Computed values

Y2MnGe2 in C2/m was studied in DFT-r2SCAN, where its states at the Fermi level per eV per atom of its element (Y 4d) equals 0.20, its states at the Fermi level per eV per atom of its element (Mn 3d) equals 0.13, its states at the Fermi level per eV per atom of its element (Ge 4s) equals 0.006 and its states at the Fermi level per eV per atom of its element (Ge 4p) equals 0.066.